| crystal | system | method | remark | result |
|---|---|---|---|---|
| HfO2/SiO2 on s-Si0.75Ge0.25(001) (pseudomorphic to Si) | O atom (bonded to 1 Si at 1.71 Å and 3 Hf at 2.27 to 2.33 Å; 2.0 Å into the amorphous HfO2 from the SiO2/HfO2 interface nearest the channel's upper face) in a stack | r2SCAN ΔSCF on HSE06 geometries | atoms' shifts narrowly missed their lab check; one small model of the interface; the alloy is an ordered stand-in; a final state kept from drawing electrons into an empty level; includes this model's interface dipole | O 1s binding energy shift with respect to the average peak position within the amorphous SiO2 on the upper surface of the channel -0.29 eV |
| decomposition of MoOCl2* into MoOCl* and Cl* over the Mo/Si-terminated (110) facet of MoSi2 in its tetragonal phase | - | r2SCAN+rVV10//rev-vdW-DF2 | the same calculation in rev-vdW-DF2 missed its lab check; the saddle has no imaginary mode on a rigid slab | activation barrier relative to the adsorbed reactant 0.21 eV |
| gas-phase dissociative electron attachment e⁻ + Se(NH2)(NEtMe) → Se(NEtMe) + NH2⁻ | - | ωB97M-V//ωB97X-D3(BJ) | not checked against measurements | thermochemical threshold at 0 K 1.54 eV |
| amorphous In-Ga-Zn-O (In:Ga:Zn = 1:1:2) | O atom (neighbours Ga at 1.85 Å (which has 3 O), Zn at 2.00 Å (4 O), In at 2.26 Å (6 O); 2.75 Å from the defect) at an O vacancy (charge +1; the missing O was bonded to 1 In, 1 Ga and 2 Zn; nearest metals Ga at 1.7 Å, Zn at 2.2 Å, In at 2.4 Å, Zn at 2.9 Å and Ga at 3.2 Å) | HSE06 on r2SCAN geometries | a learned potential made the glass; this form is never the stable one in HSE06 | s-projected atomic spin population (PAW sphere) 0.005 electrons; p-projected spin density integrated over the atomic PAW sphere 0.054 electrons |
| electron-impact ion-pair formation from gas-phase Bi(OH) giving Bi⁺ + OH⁻ | - | CCSD(T)//ωB97X-D3(BJ) | not checked against measurements; an atom's spin-orbit lowering may be too small | thermochemical threshold at 0 K 8.20 eV |
| monoclinic (P21/c) HfO2 with La on 6.25% of the cation sites and compensating vacancies on 1.56% of the O sites | clamped to the polar phase's (001) plane at +1% biaxial strain, in its own lowest orientation, one quasi-random Hf30La2O63 cell | r2SCAN+rVV10 | - | crystal density 9.852 g/cm^3; effective phonon frequency of the polar modes 323 cm-1 |
| gaseous Mo(cod)(CO)3⁻ | anion of: tricarbonyl(1,5-cyclooctadiene)molybdenum | ωB97M-V//ωB97X-D3(BJ) | - | 2S+1 (ground state) 2 |
| Si(001) 2×1 surface, H-terminated away from the reaction site, with one C atom in the nearest top-layer site of the same kind not bonded to the reaction site | reaction SiH2Cl2(g) → SiH2Cl* + Cl* (dissociative adsorption) at the two atoms of one dimer (bare Si and bare Si), 2.36 nm² surface cell | transition-state theory on HSE06-D3(BJ)//r2SCAN+rVV10 with a CCSD(T) cluster correction | r2SCAN+rVV10 missed its lab check on barriers | log10(rate/s⁻¹) per free site from the gas at 1 Torr, 400 °C 2.2; log10(rate/s⁻¹) per free site from the gas at 1 Torr, 600 °C 2.1; log10(rate/s⁻¹) per free site from the gas at 1 Torr, 800 °C 2.0; log10(rate/s⁻¹) per free site from the gas at 1 Torr, 1000 °C 2.0; log10 k (s⁻¹) for barrier crossing from the adsorbed state, 400 °C 9.6; log10 k (s⁻¹) for barrier crossing from the adsorbed state, 600 °C 10.1 |